We ran GGA-PBE on the neutral chlorine vacancy in ordered AuCl0.5Br0.5 in I4_1md (under -2.4% of biaxial strain in the (001) plane, 32-atom cell, from the pure elements) and found that its formation energy E_f is 1.90 eV.

We ran GGA-PBEsol on a neutral In vacancy (next to 2 As and 2 P) in In2Ga2P3As in Pmm2 (32-atom cell, from the pure elements) and found that its formation energy E_f is 3.21 eV.

When a neutral Zn vacancy (site 1 of 3) in MgZn3S4 in P3m1 (32-atom cell, from the pure elements) is calculated with revPBE (remark: doubtful: it includes the strain energy of another functional's geometry), the formation energy E_f is 4.09 eV.

We ran RPBE on a neutral Sn vacancy in Na4SnO4 in P-1 (36-atom cell, from the pure elements) (remark: doubtful: it includes the strain energy of another functional's geometry) and found that its formation energy E_f is 8.59 eV.

We ran SevenNet-0 (machine-learned potential) on the neutral silicon vacancy in FeSi-type ruthenium monosilicide (32-atom cell, Si-rich) and found that its formation energy E_f is 1.75 eV.

We ran GGA-PBEsol on the neutral arsenic vacancy in ordered Ga0.5Al0.5P0.5As0.5 in Pmm2 (32-atom cell, from the pure elements) and found that its formation energy E_f is 3.37 eV.

When the neutral yttrium vacancy in YNbSi4 in Amm2 (30-atom cell, from the pure elements) is calculated with GGA-PBE, the formation energy E_f is 3.77 eV.

When neutral interstitial silicon in Si4GeC3 in P-43m (32-atom cell, from the pure elements) is calculated with RPBE+D3 (remark: doubtful: it includes the strain energy of another functional's geometry), the formation energy E_f is 2.20 eV.

We ran r²SCAN on a neutral S vacancy (next to 2 Mo and 1 W) in a sheet of WMoS4 (36-atom cell, from the pure elements) and found that its formation energy E_f is 3.02 eV.

We ran GGA-PBEsol on a neutral Pd vacancy in Pd2Al3 in C2/m (under -1.5% of biaxial strain in the (11-20) plane, 30-atom cell, Al-rich) (remark: doubtful) and found that its formation energy E_f is 0.67 eV.

When a neutral N vacancy (site 2 of 2) in Hf2NbN3 in Immm (30-atom cell, from the pure elements) is calculated with MACE-MPA-0 (machine-learned potential), the formation energy E_f is 2.24 eV.

We ran GGA-PBEsol on the neutral aluminum vacancy (next to 2 As and 2 P) in ordered Ga0.25Al0.75P0.75As0.25 in Cm (under -1% of biaxial strain in the (001) plane (on the ordered crystal's own axes), 32-atom cell, from the pure elements) and found that its formation energy E_f is 4.16 eV.

When the neutral beryllium vacancy (14-fold site) in Be12Ti in I4/mmm (52-atom cell, Be-rich) is calculated with SevenNet-0 (machine-learned potential), the formation energy E_f is 1.04 eV.

We ran LDA on the neutral iodine vacancy in K3ClI2 in C2/m (under +2.4% of biaxial strain in the (11-20) plane (on the ordered crystal's own axes), 24-atom cell, from the pure elements) and found that its formation energy E_f is 4.13 eV.

We ran MEAM (force field) on neutral interstitial rhodium in face-centered cubic rhodium (27-atom cell, from the pure elements) and found that its formation energy E_f is 12.78 eV.

When a neutral nitrogen interstitial in ThPt2Si2 in Immm (under -1.2% of biaxial strain in the (100) plane, 25-atom cell, from the pure elements) is calculated with r²SCAN (remark: doubtful: it includes the strain energy of another functional's geometry), the formation energy E_f is 1.19 eV.

When neutral antisite gallium on the antimony sublattice (site 2 of 2) in ordered GaP0.4As0.2Sb0.4 in Cm (30-atom cell, from the pure elements) is calculated with GGA-PBEsol, the formation energy E_f is 1.14 eV.

We ran r²SCAN on the neutral aluminum vacancy in ordered In0.5Al0.5N in P3m1 (36-atom cell, from the pure elements) and found that its formation energy E_f is 8.73 eV.

When a neutral H interstitial in alpha-Zn3P2 in P42/nmc (40-atom cell, P-rich) is calculated with r²SCAN (remark: doubtful: it includes the strain energy of another functional's geometry), the formation energy E_f is 1.22 eV.

We ran GGA-PBE on the neutral manganese vacancy in L12 MnPt3 in Pm-3m (32-atom cell, Mn-rich) and found that its formation energy E_f is 2.10 eV.

When a neutral Se vacancy (next to 3 Ge) in SnGeSe4 in P-3m1 (24-atom cell, from the pure elements) is calculated with r²SCAN+D3(BJ), the formation energy E_f is 0.99 eV.

We ran PBE+D3(BJ) on a neutral Se vacancy (site 2 of 4) in InGa3Se4 in P3m1 (32-atom cell, from the pure elements) and found that its formation energy E_f is 3.06 eV.

When the neutral sulfur vacancy (site 1 of 3) in NbSnS3Se in P3m1 (24-atom cell, from the pure elements) is calculated with r²SCAN+rVV10 (remark: doubtful: it includes the strain energy of another functional's geometry), the formation energy E_f is 2.08 eV.

We ran LAK on the neutral oxygen vacancy (next to 6 Mg) in Mg5CdO6 in C2/m (36-atom cell, from the pure elements) (remark: doubtful: it includes the strain energy of another functional's geometry) and found that its formation energy E_f is 7.24 eV.